Simulation summary

BaCo2O8P2 [P-3]; HSE06; theoretical largest spacing between adjacent energy levels near the Fermi level: 4.797 eV; theoretical electronic gap between occupied and empty levels: 4.797 eV; highest spin moment of any atom: 2.609 μB
Ruddlesden–Popper O7Sr3Ti2 [I4/mmm], As substituting for O (AsO) (site 2 of 3), 1/14 substitution; r2SCAN; total magnetization of the cell: 1.002 μB; highest spin moment of any atom: 0.352 μB
CoPd2Pt2 [I4/mmm]; r2SCAN; total magnetic moment per atom: 0.66 μ_B/atom
Mo3S5Se3V [P3m1], neutral Se vacancy (Vac_Se) (site 2 of 3), simulation box of 36 atoms; LDA; density of electronic states g(E) within roughly 0.4 eV on either side of the Fermi level: 0.220 states/eV per atom; DOS spin polarization near E_F: -8.03 %; total magnetization of the cell: 1.958 μB; highest spin moment of any atom: 0.745 μB
(110)-oriented InIr2W surface [P4/mmm], 12.1-Å-thick slab; HSE06 (remark: doubtful: it includes the strain energy of another functional's geometry); γ_surf: 2.35 J/m²
(110)-oriented Nb3Rh surface [Fm-3m], 9.0-Å-thick slab; r2SCAN+SOC; workfunction: 4.51 eV
Ga2SeSi [I-42d]; PBEsol; elastic tensor component C33: 96.50 GPa; elastic tensor component C44: 41.99 GPa; max. Γ phonon freq. (computed cell): 407.2 cm⁻¹; ν_H: 0.276; aggregate compressional wave velocity V_P: 4.953 km s⁻¹; speed of sound (shear waves, polycrystal): 2.754 km s⁻¹
(100)-oriented ordered Ga0.4Al0.6P surface [C2], 8.6-Å-thick slab; HSE03; E_vac − E_VBM: 5.53 eV